First-principles data

r²SCAN gives Cs2Na2Mg4As3P (space group I4mm) (at 2 GPa) (remark: without LO-TO splitting) a highest phonon wavenumber at q = 0 (without LO–TO splitting) of 373 cm^-1. r²SCAN predicts that MgCd₃S₄ (space group P3m1) (uniaxial strain ∥ [0001]: -1.5%) has a total (electronic + ionic) dielectric constant of 8.1. MS-PBEl gives YPtAuAg (space group I-4m2) (uniaxial strain ∥ [001]: -0.5%) a calculated bandgap energy of 0.00 eV. optB88-vdW gives Zn₃IrSn₈ (space group Pm-3m) a calculated bandgap energy of 0.00 eV. r²SCAN predicts that CsBeP (space group P6₃/mmc) has a lowest ω_opt(Γ) (< 0 if imaginary) of 42.81 cm^-1, a mean κ_lat (T = 300 K) of 12.21 W/(m K), a κL (⊥ c, 300 K) of 16.04 W/(m K) and an average κL at room temperature (isotopically pure) of 12.21 W/(m K). PET-OMat-S (machine-learned potential) gives K₃P (space group P6₃/mmc) (under biaxial strain of +1.2% in the (0001) plane) a strain energy of 1.094 meV/atom and a mean in-plane stress (negative in compression) of 0.393 GPa. PBEsol gives Ti₂V₃CN₄ (space group P-6m2) (keeping the Ti₂Nb₃CN₄ lattice) an average DOS within approximately ±0.2 eV of the Fermi level of 0.549 states/eV per atom, an electron spin polarization in an energy window around EF of 28.20 % and a largest atomic spin magnetic moment of 0.362 μ_B. r²SCAN+rVV10 gives Hf₂Ti₂Ru (space group R-3m) an E_form of -0.40 eV/atom.